DFT results

monoclinic Mo2Re2S7Se in Pm, #6, neutral Mo vacancy defect (next to 5 S and 1 Se), vs. pure elements, 24 atoms/cell by r²SCAN+D3(BJ)-ATM -> defect formation enthalpy ΔH_f 4.4 eV
NbW8, (100)-oriented film, thickness ≈ 10 Å, Mo substituted for the outermost W by r2SCAN (remark: doubtful) -> DOS within ~0.2 eV of E_F 0.755 states/eV per atom
tetragonal BaNi4Au8 in I4/mmm, #139, neutral interstitial B atom, vs. pure elements, 26 atoms/cell by HSE06 (remark: doubtful: it includes the strain energy of another functional's geometry) -> defect formation enthalpy ΔH_f 0.8 eV
Sc3ZnO in Pm-3m by HSE12s -> DOS within ~0.4 eV of E_F 0.382 states/eV per atom
rhombohedral CaPdCuZn in R3m, #160 by r2SCAN -> DOS within ~0.4 eV of E_F 0.394 states/eV per atom
cubic ScCuZnAl in F-43m, #216, Mn at the Sc position, on 1 of 8 sublattice sites by PBEsol -> a 6.192 Å, average distance from the impurity site to the 8 nearest atoms 2.561 Å, atomic volume change ΔΩ/Ω_0 -1.149 %
2H delafossite AgAlO2, Au at the Ag position, on 1 of 8 sublattice sites by r2SCAN -> substitution energy E_sub 0.2 eV
monoclinic BaIrRhGa5 in C2/m, #12 by MACE-MPA-0 (machine-learned potential) -> bulk modulus K 49 GPa